Crystal; Symmetry; Case; Method; Remark; Result
CHCHC* → CHC* + CH* on Ru(101̄5); -; -; harmonic transition-state theory on rev-vdW-DF2; this method missed its lab check on barriers; "log10 of the forward rate constant in s⁻¹ (200 °C) 0.1; log10 of the forward rate constant in s⁻¹ (300 °C) 2.4; log10 of the forward rate constant in s⁻¹ (400 °C) 4.0; log10 of the backward rate constant in s⁻¹ (300 °C, per site at unit coverages) -2.2"
dissociation of adsorbed MoBr into adsorbed Mo and Br on the Si-terminated (112) surface of tetragonal MoSi₂ at an initial oxygen coverage of 12.1 atoms/nm²; -; surface cell area 1.24 nm²; r2SCAN+rVV10//rev-vdW-DF2; "the same calculation in rev-vdW-DF2 missed its lab check on clean surfaces' barriers; the surface itself rearranges; the layer rearranges into a higher form than its reference, and a lower one may exist; the layer has a lower arrangement that the search missed; may include a further rebuilding of the surface"; activation barrier from the adsorbed reactant 0.29 eV
diamond cubic Si; Fd-3m; V on Si's site, charge -1, 2 unpaired electrons; r²SCAN; -; displacement of V from the lattice site 0.00 Å
amorphous InGaZnO4 (cooled at 270 K/ps); -; O atom (neighbours Zn at 1.93 Å (which has 4 O), Zn at 1.99 Å (5 O), Zn at 2.03 Å (6 O), In at 2.09 Å (5 O)), defect-free, quenched sample 7; LAK ΔSCF on r2SCAN geometries; "not checked against measurements; a learned potential made the glass"; core-level O 1s binding-energy shift (relative to its element's mean in the defect-free film) -0.14 eV
the aqueous cleavage of the Si-O bond of SiF3-OSi(NH2)3 (a cluster model of silicon oxynitride) by water (helped by H3PO4); -; 3 further explicit waters, etchant at 1 mol/L, associative path; ωB97M-V/SMD//B3LYP-D4; "this method missed its lab check; in ωB97M-V/SMD it lies below a neighboring minimum, so is no barrier from that side"; "Gibbs energy of the third transition state relative to the separated reactants (H transfer, 25 °C) -27.9 kJ/mol; Gibbs energy of the fourth transition state relative to the separated reactants (H transfer, 25 °C) 1.0 kJ/mol"
CH₃CHCH(ads) → CH₃CCH(ads) + H(ads) on the W(110) surface; -; -; harmonic transition-state theory on rev-vdW-DF2; "this method missed its lab check on barriers; the saddle is mainly another motion than the bond's breaking"; "log10 of the forward rate constant in s⁻¹ (200 °C) 12.3; log10 of the forward rate constant in s⁻¹ (300 °C) 12.4; log10 of the forward rate constant in s⁻¹ (400 °C) 12.4; log10 of the backward rate constant in s⁻¹ (300 °C, per site at unit coverages) -0.1"
TaCl₅ on clean TiN(100); -; adsorbed without dissociation, 0.86/nm²; r2SCAN+rVV10; -; "deformation energy of the surface 1.01 eV; deformation energy of the adsorbate 2.17 eV; interaction energy of the deformed adsorbate and surface -7.81 eV; nonlocal dispersion term of the adsorption energy -0.77 eV; zero-point energy change on adsorption 0.03 eV; highest harmonic wavenumber of the adsorbate 347 cm-1"
rocksalt magnesium oxide; -; C_O center, minimum-energy configuration at every charge state; HSE06; not checked against measurements; "transition level above valence band (-1/-2) 4.85 eV; pressure coefficient of the transition level's height above the valence band (-1/-2) 38 meV/GPa; pressure coefficient of the transition level's depth below the conduction band (-1/-2) 26 meV/GPa"